Computed values

MgO, F–N complex (F_O–N_O), charge +1, spin 1/2, about C2 symmetry, nucleus: Mg with 5 O at 2.05 to 2.11 Å and 1 N at 2.17 Å, 2.17 Å from the atom with the most spin, mean of 2 alike; DD-PBE0 on HSE06 geometries (remark: the isotropic part lacks core polarization); ²⁵Mg isotropic hyperfine coupling constant -5.10 MHz; ²⁵Mg axial hyperfine parameter b (A∥ = a + 2b) -1.82 MHz